{"compound": "SnZn2Se4", "space_group": "P-42m", "system": "neutral tin vacancy (V_Sn), 28-atom cell, from the pure elements", "method": "r2SCAN", "E_f [eV]": 2.88}
{"compound": "TiW2CrN2", "space_group": "P4mm", "method": "GAM", "electronic density of states near the Fermi level (within about 0.2 eV) [states/eV per atom]": 0.325}
{"compound": "InRh2Y3", "space_group": "P4/mmm", "method": "HSE06", "electronic density of states near the Fermi level (within about 0.2 eV) [states/eV per atom]": 0.299}
{"compound": "CsLi2BaBr5", "space_group": "P4/mmm", "system": "Gd substituting for Ba, 1 in 4", "method": "PET-OMat-S (machine-learned potential)", "substitution energy E_sub [eV]": 1.35}
{"compound": "Ba4GeBr4", "space_group": "C2/m", "method": "HSE06", "computed minimum direct band gap [eV]": 0.960}
{"compound": "BSi2P", "space_group": "I-42d", "method": "r2SCAN", "compression modulus [GPa]": 126}
{"compound": "Ca2Sr2CdO5", "space_group": "Cm", "method": "PBEsol+D3", "remark": "doubtful: it includes the strain energy of another functional's geometry", "mixing energy relative to CdSr4O5 and CdCa4O5 in the C2/m structure [meV atom⁻¹]": 17.60}
{"compound": "GeGa2Te4", "space_group": "I-4", "method": "PBEsol", "crystal density [g cm⁻³]": 5.315, "mean NN distance [Å]": 2.670, "unit cell dimension a [Å]": 6.312, "cell parameter along the c axis [Å]": 11.33, "average distance from Ga to its 4 nearest neighbors [Å]": 2.639}